{"formula": "La2Pt6Al(0001) slab", "sg": "P-3m1", "xc": "the study of adsorption in BEEF-vdW (on RPBE's structures)", "BEEF-vdW ensemble uncertainty in the H adsorption energy [eV]": 0.15}